{"formula": "Sr7Sn(BO3)6", "sg": "R-3, rhombohedral", "xc": "r2SCAN", "net moment [μB/atom]": 0.00}
{"formula": "GaGeCO6", "sg": "P-1, triclinic", "xc": "r2SCAN+rVV10", "net moment [μB/atom]": 0.00}
{"formula": "LiMn4C3", "sg": "P4/mmm", "xc": "r2SCAN", "remark": "the magnetic order is undecided", "net moment [μB/atom]": 0.00}
{"formula": "PtTiF7", "sg": "C2", "xc": "r2SCAN+rVV10", "net moment [μB/atom]": 0.00}
{"formula": "rubidium lithium selenide RbLiSe", "sg": "P4/nmm, tetragonal", "xc": "r2SCAN", "net moment [μB/atom]": 0.00}
{"formula": "SiP2N4S", "sg": "Pc", "xc": "r2SCAN+rVV10", "net moment [μB/atom]": 0.00}
{"formula": "lithium calcium manganese nitride Li3CaMnN3", "sg": "R-3, rhombohedral", "xc": "r2SCAN", "net moment [μB/atom]": 0.00}
{"formula": "Fe8S7Cl", "sg": "P4mm, tetragonal", "xc": "r2SCAN", "remark": "the magnetic order is undecided", "net moment [μB/atom]": 0.03}
{"formula": "yttrium carbide Y9C", "sg": "P6_3/mmc, hexagonal", "xc": "r2SCAN", "remark": "the magnetic order is undecided", "net moment [μB/atom]": 0.61}
{"formula": "barium germanide BaGe2", "sg": "P-3m1, trigonal", "xc": "r2SCAN+rVV10", "net moment [μB/atom]": 0.00}
{"formula": "iron boride Fe2B3", "sg": "P2_1/m, monoclinic", "xc": "r2SCAN", "remark": "the magnetic order is undecided", "net moment [μB/atom]": 0.00}
{"formula": "BaFe2GeSe6", "sg": "P4/ncc, tetragonal", "xc": "r2SCAN", "net moment [μB/atom]": 0.00}
{"formula": "ordered CuSe0.2S0.8", "sg": "C2/m, monoclinic", "xc": "r2SCAN+rVV10", "net moment [μB/atom]": 0.00}
{"formula": "AgNbO4", "sg": "P-1", "xc": "r2SCAN", "remark": "the magnetic order is undecided", "net moment [μB/atom]": 0.00}
{"formula": "Al5Cr3O12", "sg": "P321", "xc": "r2SCAN+U", "net moment [μB/atom]": 0.00}
{"formula": "barium carbide Ba2C3", "sg": "C2/m, monoclinic", "xc": "r2SCAN", "net moment [μB/atom]": 0.00}